RbAlI₃ [P2₁/c], gap: HSE06 by the Bethe-Salpeter equation (on r2SCAN's bands, from HSE06's gap) -> photon energy of the first bright exciton (counted from HSE06's gap) 2.91 eV
Ge₇F₁₆ [Cc], gap: HSE06 by the Bethe-Salpeter equation (on r2SCAN's bands, from HSE06's gap) -> photon energy of the first bright exciton (counted from HSE06's gap) 4.53 eV